a free-standing (111) slab of polar orthorhombic (Pca21) Hf0.5Zr0.5O2 with 5 cation layers (polar axis c, Hf and Zr in alternate planes, at -3% biaxial strain, bare, faces named by its polarization as cut) was studied in r2SCAN+rVV10 (remark: not checked against measurements; the film left that phase as it relaxed, and what it became depends on the search), where its effective CN in cation plane 1, counted from the surface toward which the polarization points equals 6.5, its effective CN in cation plane 2, counted from the surface toward which the polarization points equals 7.1, its effective CN in cation plane 3, counted from the surface toward which the polarization points equals 6.9, its effective CN in cation plane 4, counted from the surface toward which the polarization points equals 6.9 and its effective CN in cation plane 5, counted from the surface toward which the polarization points equals 6.2.

Within r2SCAN+rVV10, an isolated slab with 6 metal-atom layers built from bulk P42/nmc ZrO2 in the (001) orientation (hkl for a 3.6 × 3.6 × 5.2 Å cell, surface substitution of 1 × (2 N for 3 O) per 26 Å² cell per side) (remark: not checked against measurements; it may have no barrier to the lower form; only metastable) is found to have an effective coordination number in cation layer 1 from the surface, averaged over both faces of 4.2, an effective coordination number in cation layer 2 from the surface, averaged over both faces of 6.7 and an effective coordination number in cation layer 3 from the surface, averaged over both faces of 6.7.

Within r2SCAN+rVV10, a free-standing (101) film of 2 cation layers cut from tetragonal (P42/nmc) HfO2 (indexed on a 3.6 × 3.6 × 5.2 Å cell, bare) (remark: not checked against measurements) is found to have an effective coordination number in cation layer 1 from the surface, averaged over both faces of 6.5.

Within r2SCAN+rVV10, an unsupported 5-cation-layer slab model of the rutile (P42/mnm) TiO2 (001) surface (adsorbate-free) (remark: not checked against measurements) is found to have an effective coordination number in cation layer 1 from the surface, averaged over both faces of 3.85, an effective coordination number in cation layer 2 from the surface, averaged over both faces of 5.3 and an effective coordination number in cation layer 3 from the surface, averaged over both faces of 5.2.

Within r2SCAN+rVV10, a free-standing (01-11) film of 6 cation layers cut from hexagonal (P-3m1) La2O3 (indexed on a 3.9 × 3.9 × 6.1 Å cell, 2×1 cell, with 1 × (O replaced by 2 F) on each face per 55 Å² cell) (remark: not checked against measurements) is found to have an effective coordination number in cation layer 1 from the surface, averaged over both faces of 5.5, an effective coordination number in cation layer 2 from the surface, averaged over both faces of 6.0 and an effective coordination number in cation layer 3 from the surface, averaged over both faces of 5.9.

an unsupported (11-20) nanosheet of 10 cation layers taken from the wurtzite polymorph of ZnO (P6_3mc) (H2O coverage of 3 per 29 Å² on each side) was studied in r2SCAN+rVV10 (remark: not checked against measurements), where its effective coordination number in cation layer 1 from the surface, averaged over both faces equals 3.9, its effective coordination number in cation layer 2 from the surface, averaged over both faces equals 4.0, its effective coordination number in cation layer 3 from the surface, averaged over both faces equals 4.0, its effective coordination number in cation layer 4 from the surface, averaged over both faces equals 4.0 and its effective coordination number in cation layer 5 from the surface, averaged over both faces equals 4.0.

Within r2SCAN+rVV10, a (010)-oriented freestanding β-Ga2O3 (C2/m) film 5 cation layers thick (indexing cell: 12.2 × 3.0 × 5.8 Å, adsorbates: none) (remark: not checked against measurements; it may have no barrier to the lower form; only metastable) is found to have an eff. coordination no., cation layer 1 from the higher-vacuum-level side of 3.5, an eff. coordination no., cation layer 2 from the higher-vacuum-level side of 4.3, an eff. coordination no., cation layer 3 from the higher-vacuum-level side of 4.9, an eff. coordination no., cation layer 4 from the higher-vacuum-level side of 4.7 and an eff. coordination no., cation layer 5 from the higher-vacuum-level side of 3.4.